Y2InP (R-3m), (11-20) surface, 5.8 Å film by WC -> vacuum work function 3.2 eV
cubic TiFe3C (Pm-3m), neutral C-site vacancy (V(C)), pure-element reservoirs, 35-atom supercell by r²SCAN -> defect formation energy 0.6 eV
rhombohedral CsInBr3 (R-3) by HISS -> calculated electronic band gap 1.4 eV
La8Ge3AsTe4 (R-3m), neutral Te vacancy (site 1 of 2), 32-atom cell, from the pure elements by GGA-PBEsol -> defect formation energy 4.2 eV
orthorhombic Zr3Ti3Au2 (Pmm2), neutral Zr-on-Au antisite (Zr(Au)) (site 1 of 2), 32 atoms per supercell by GGA-PBEsol -> average DOS within approximately ±0.4 eV of the Fermi level 1.159 states/eV per atom
orthorhombic Ag2SnSe2Te (Cmc21) by GGA-PBEsol -> bulk modulus 49 GPa
rhombohedral AuCoO2 (R-3m), (11-20)-oriented surface, t_film = 10.0 Å by HSE -> net magnetic moment μ 0.3 μB/atom
scheelite-type strontium chromate by GGA-PBEsol -> lowest zone-center optical phonon frequency (negative if imaginary) 86.87 cm^-1
monoclinic Cu2ZnSiS3Se (Cm), (0 1 0)-oriented surface, t_film = 3.7 Å by r²SCAN -> IP 5.8 eV
monoclinic TiWO5 (Cm), (0 1 0)-oriented surface, t_film = 9.4 Å by HSE -> IP 7.6 eV
triclinic SrAs2Se2S2 (P1) by GGA-PBEsol -> cell volume per atom 27 Å^3/atom
Y4AlSe2 (Cmcm), (110) surface, 7.6 Å film by r²SCAN+SOC (remark: doubtful: it includes the strain energy of another functional's geometry) -> E_surf 1.1 J/m2